DFT results

compound & symmetry & system & method & remark & result \\
\hline
an extra H atom in amorphous W2C & - & in one cell, at the highest saddle of the easiest endless path, with nearby atoms W 1.76, W 1.77, W 1.81 Å away, without zero-point energy & RPBE on rescaled r2SCAN geometries & not checked against measurements; for H in metallic glasses such barriers are mostly above the measured ones; a learned potential made the glass & activation energy of permeation (per atom, from H2 gas) 0.99 eV; activation energy of diffusion 1.07 eV \\
vanadium carbide & Fm$\bar{3}$m & B$_{i}$, lowest-energy site, B coordinated by 4 C and 4 V, referenced to α-rhombohedral B & RPBE on rescaled r2SCAN geometries & not checked against measurements; run without spin, though r2SCAN would give the crystal moments & solution energy (without zero-point energy) 1.57 eV \\